{"formula": "amorphous InGaZnO4 cooled from the melt at 270 K/ps", "case": "O atom (bonded to 1 In and 2 Ga; 3.91 Å from the defect) at interstitial H (charge -1; as H on metal; nearest metals Ga at 1.7 Å, In at 2.0 Å, In at 2.7 Å, Ga at 3.1 Å and Ga at 3.1 Å)", "xc": "LAK on r2SCAN geometries", "remark": "such values missed their lab check; a learned potential made the glass; usually not the lowest form at this charge", "quadrupole coupling C_Q of ¹⁷O [MHz]": 5.46}